Within DFT-LDA, a (100)-oriented C2 La3 Si2 surface in I4/mmm (9.5 Å slab) is found to have a work function of 3.39 eV.